First-principles data

compound & system & functional & result \\
\hline
reactant complex of the gas-phase protolysis Ni(tmeda)ClF + HF → Ni(tmeda)F2 + HCl & triplet; tmeda: tetramethylethylenediamine & ωB97X-D3(BJ) & hydrogen–chlorine distance for the bond that the reaction forms 5.06 angstrom; bond order (Mayer) of the H–Cl bond formed on going from reactants to products 0.00 \\
the reactant complex of the gas-phase protolysis Sn(NH2)Cl3 + NH3 → Sn(NH2)2Cl2 + HCl & singlet & ωB97X-D3(BJ) & hydrogen–chlorine distance for the bond that the reaction forms 2.90 angstrom; bond order (Mayer) of the H–Cl bond formed on going from reactants to products 0.00 \\
TS of the protolysis GeCl2(OCH3)2(g) + CH3OH(g) → GeCl(OCH3)3(g) + HCl(g) & singlet pathway & ωB97X-D3(BJ) & r(H–Cl) for the bond being formed 1.66 angstrom; H–Cl Mayer bond order (forming bond) 0.41 \\
the reactant complex of the gas-phase protolysis ScCl3 + CH3C(O)OH → Sc(CH3C(O)O)Cl2 + HCl & singlet & ωB97X-D3(BJ) & hydrogen–chlorine distance for the bond that the reaction forms 2.07 angstrom; bond order (Mayer) of the H–Cl bond formed on going from reactants to products 0.17 \\
the reactant complex of the gas-phase protolysis MoCl5 + CH3C(O)OH → Mo(CH3C(O)O)Cl4 + HCl & doublet & ωB97X-D3(BJ) & hydrogen–chlorine distance for the bond that the reaction forms 2.03 angstrom; bond order (Mayer) of the H–Cl bond formed on going from reactants to products 0.17 \\
activated complex in the gas-phase protolytic reaction ReCl5 + (CH3)2NNH2 → Re(CH3N(CH3)NH)Cl4 + HCl & reaction in the triplet state & ωB97X-D3(BJ) & r(H–Cl) for the bond being formed 1.48 angstrom; H–Cl Mayer bond order (forming bond) 0.62 \\
TS of the protolysis Al(CH3)2Cl(g) + HBr(g) → Al(CH3)2Br(g) + HCl(g) & singlet pathway & ωB97X-D3(BJ) & r(H–Cl) for the bond being formed 1.61 angstrom; H–Cl Mayer bond order (forming bond) 0.39 \\
the transition state of the gas-phase protolysis Zr(NH2)Cl3 + NH3 → Zr(NH2)2Cl2 + HCl & singlet path & ωB97X-D3(BJ) & r(H–Cl) for the bond being formed 1.31 angstrom; H–Cl Mayer bond order (forming bond) 0.86 \\
TS of the protolysis Nb(CH3)3Cl2(g) + HCOOH(g) → Nb(HCOO)(CH3)3Cl(g) + HCl(g) & singlet pathway & ωB97X-D3(BJ) & r(H–Cl) for the bond being formed 1.44 angstrom; H–Cl Mayer bond order (forming bond) 0.67 \\
TS of the protolysis WOClI3(g) + HI(g) → WOI4(g) + HCl(g) & singlet pathway & ωB97X-D3(BJ) & r(H–Cl) for the bond being formed 1.85 angstrom; H–Cl Mayer bond order (forming bond) 0.20 \\
TS of the protolysis SiHCl2OCH3(g) + CH3OH(g) → SiHCl(OCH3)2(g) + HCl(g) & singlet pathway & ωB97X-D3(BJ) & r(H–Cl) for the bond being formed 1.84 angstrom; H–Cl Mayer bond order (forming bond) 0.28 \\
activated complex in the gas-phase protolytic reaction WCl6 + (CH3)3CNH2 → W((CH3)3CNH)Cl5 + HCl & singlet pathway & ωB97X-D3(BJ) & r(H–Cl) for the bond being formed 1.78 angstrom; H–Cl Mayer bond order (forming bond) 0.40 \\